First-principles data

| Compound | Space group | Case | Functional | Remark | Result |
|---|---|---|---|---|---|
| magnesium tetraboride (MgB4) | Pnma | under biaxial strain of +2.4% in the (001) plane | MS-PBEl | - | strain energy 9.434 meV atom⁻¹; average in-plane stress (σ_xx + σ_yy)/2 (tensile > 0) 6.983 GPa |
| TlNO2 | P3121 | +2.4% biaxial strain in the (0001) plane | r2SCAN | - | strain energy 1.656 meV atom⁻¹; average in-plane stress (σ_xx + σ_yy)/2 (tensile > 0) 0.971 GPa |
| CuHg2InS4 | Cm | -1.2% biaxial strain in the (100) plane | PBEsol | - | strain energy 2.252 meV atom⁻¹; average in-plane stress (σ_xx + σ_yy)/2 (tensile > 0) -1.224 GPa |
| Cs2LiYI6 | Fm-3m | +1% uniaxial strain along [110] | r2SCAN | - | strain energy 0.245 meV atom⁻¹; longitudinal stress in uniaxial tension (+) or compression (−) 0.201 GPa |
| Ti3Pd2PtIn3 | P-62m | +3.6% [0001] uniaxial strain | PET-OMat-S (machine-learned potential) | - | strain energy 1.672 meV atom⁻¹; longitudinal stress in uniaxial tension (+) or compression (−) 1.033 GPa |
| ZnAl2O4 spinel | Fd-3m | -0.5% uniaxial strain along [110] | PBEsol | - | strain energy 0.238 meV atom⁻¹; longitudinal stress in uniaxial tension (+) or compression (−) -1.417 GPa |
| SrRuO3 | Pnma | +0.75% shear strain between [100] and [010] | PET-OMat-S (machine-learned potential) | - | strain energy 0.139 meV atom⁻¹; τ_shear 0.493 GPa |
| Al3Sc2In2N7 | I4/mmm | +0.75% biaxial strain in the (001) plane | PET-OMAD-S (machine-learned potential) | - | strain energy 1.335 meV atom⁻¹; average in-plane stress (σ_xx + σ_yy)/2 (tensile > 0) 2.650 GPa |
| CrRu2 | C2/m | under biaxial strain of +2.4% in the (001) plane | r2SCAN | doubtful | strain energy 23.50 meV atom⁻¹ |
| Sb2Se2Te | R3m | [11-20]–[1-100] shear strain: +1.5% | PBEsol+D3(BJ) | - | strain energy 0.709 meV atom⁻¹; τ_shear 0.563 GPa |
| ferroelectric lithium tantalate | - | [0001]–[11-20] shear strain: +3.38% | PBEsol | - | strain energy 3.628 meV atom⁻¹; τ_shear 3.253 GPa |
| Hf2TiW3C2 | P3m1 | under biaxial strain of +2.25% in the (0001) plane | PET-OMat-S (machine-learned potential) | - | strain energy 16.05 meV atom⁻¹; average in-plane stress (σ_xx + σ_yy)/2 (tensile > 0) 7.313 GPa |
| V3Se4 | P-1 | under uniaxial strain of +2.25% in the [100] direction, other dimensions fixed | MACE-MPA-0 (machine-learned potential) | - | strain energy 3.499 meV atom⁻¹; longitudinal stress in uniaxial tension (+) or compression (−) 2.631 GPa |
| Cu2NiSn | P4/mmm | -1.5% [110] uniaxial strain | CHGNet 0.3.0 (machine-learned potential) | - | strain energy 1.168 meV atom⁻¹; longitudinal stress in uniaxial tension (+) or compression (−) -1.953 GPa |
| Ba3ZrTi2O9 | Amm2 | -1% biaxial strain in the (001) plane | PBEsol | - | strain energy 3.289 meV atom⁻¹; average in-plane stress (σ_xx + σ_yy)/2 (tensile > 0) -3.651 GPa |
| YAu2GaAl | P4/nmm | under biaxial strain of +0.8% in the (001) plane | PBEsol | doubtful | strain energy 0.796 meV atom⁻¹ |